Sr2AgO2I in R-3m by SOGGA -> polycrystalline transverse sound velocity 1.895 km/s, Debye temperature from elastic constants 219.6 K
TiNb3B4 in Pmm2 by RPA@r2SCAN -> E_f -0.9 eV atom⁻¹
C3H5AuIN in P21/m by SevenNet-l3i5+D3(BJ) (machine-learned potential) (remark: doubtful: it relaxed to a cell whose proportions differ from the given one's by over 8%) -> lowest zone-centre optic mode frequency (negative when imaginary) -65.02 1/cm
Fe3Co2Ni7 in C2, +1% (001) biaxial strain by DFT-PBEsol -> net spin moment 1.3 μ_B/atom